Calculated properties

Task: estimate the optB88-vdW result for HfSeTe [P3m1] (+3% biaxial strain in the (0001) plane, other dimensions held).
Answer: lowest optical phonon at the zone centre (negative if imaginary) 79.73 cm⁻¹

Q: What does PET-OMat-S (machine-learned potential) give for AgNi₃N [Pm3̄m] (+1.5% biaxial strain in the (001) plane)?
A: The lowest optical phonon at the zone centre (negative if imaginary) is 129.2 cm⁻¹.

Q: What does DFT (PBEsol) give for ordered Sn₀.₂Si₀.₈C [Imm2]?
A: The lowest optical phonon at the zone centre (negative if imaginary) is 150.5 cm⁻¹.

Q: What does DFT (r2SCAN) give for Cd₂RaAs₂ [P3̄m1]?
A: The lowest optical phonon at the zone centre (negative if imaginary) is 55.30 cm⁻¹.